DFT-r2SCAN gives Sr3Cu4Al2 in C2/m a unit-cell edge length a of 11.24 angstrom, a b-axis lattice constant of 4.346 angstrom and a cell length c of 8.600 angstrom.
DFT-r2SCAN gives Ba4Pd5Rh3Cd4 intermetallic in #8 a mass density of 7.489 g/cm³, an average nearest-neighbor distance of 2.795 angstrom, a unit-cell edge length a of 11.71 angstrom, a b-axis lattice constant of 9.266 angstrom, a cell length c of 9.491 angstrom and a β angle of the conventional unit cell of 127.6 deg.